DFT results

When a free-standing (111) film of 5 cation layers cut from cubic P-43m HfO2 (with 1 HF taken up on each face per 44 Å² cell) is calculated with r2SCAN+rVV10 (remark: not checked against measurements; the film left that phase as it relaxed, and what it became depends on the search), the average cation Bader charge in cation layer 1 from the surface (averaged over both surfaces) is 2.67 e, the average cation Bader charge in cation layer 2 from the surface (averaged over both surfaces) is 2.68 e and the average cation Bader charge in cation layer 3 from the surface (averaged over both surfaces) is 2.68 e.
We ran r2SCAN+rVV10 on an isolated slab with 5 metal-atom layers built from bulk non-polar Pbcn ZrO2 in the (011) orientation (indexing cell: 5.0 × 5.6 × 5.2 Å, adsorbates: none) (remark: not checked against measurements; the Pbcn crystal isn't quite a minimum; it may have no barrier to the lower form; only metastable) and found that its average cation Bader charge in cation layer 1 from the surface (averaged over both surfaces) is 2.57 e, its average cation Bader charge in cation layer 2 from the surface (averaged over both surfaces) is 2.65 e and its average cation Bader charge in cation layer 3 from the surface (averaged over both surfaces) is 2.68 e.